DFT results

methanol on clean W(110), 0.88 intact molecules per nm²; vdW-DF2; d$_{min}$(O_ads-W_surf) 2.34 Å